r2SCAN+rVV10 gives LiSrSb (lithium strontium antimonide) (#62) a lowest zone-center optical phonon frequency of 64 1/cm, a highest phonon frequency at Γ with the non-analytical term correction of 349 1/cm and an average frequency of the IR-active modes of 117 1/cm.
GGA-PBEsol gives Rb2(NO3)Cl (R3m) a crystallographic density Dx of 2.66 g/cm^3.
GGA-PBEsol predicts that Nb2Be3 (Fdd2) has an Allen–Dynes logarithmic average frequency of 24.1 meV, a clean-limit London penetration depth of 76 nm, a coherence length ξ of the defect-free superconductor of 117 nm, a superconducting gap variation over the Fermi surface of 35 % and a λ × mean-squared phonon energy of 593 meV².
PBEsol with the coupling to phonons gives ThSbSe (P4/nmm) an electronic specific heat coefficient γ of 3.95 mJ/(mol K²).
derived from perturbation theory for the dielectric response (r2SCAN) predicts that tin disulfide (#141) has a refractive index for light polarised along the slowest principal axis of 2.96 and a mean Born dynamical charge on Sn of 4.99 e.
r2SCAN+rVV10 predicts that intermetallic Na2PdSn3 (#123) has a net spin moment of 0.00 μ_B/atom.
a learned potential, on a structure that the potential relaxed and DFT didn't gives intermetallic Ti15Ru2Al3 (#1) a MLIP-relaxed volume (no DFT relaxation) of 16.44 A^3/atom, a MLFF formation energy E_form of the MLFF-optimised structure without DFT re-optimisation of -0.220 eV/atom and a MLIP energy above competing phases (MLIP-relaxed structure, no DFT relaxation) of 96 meV/atom.
r2SCAN meta-GGA gives ordered In0.5Al0.5N (#33) a net spin moment of 0.00 μ_B/atom.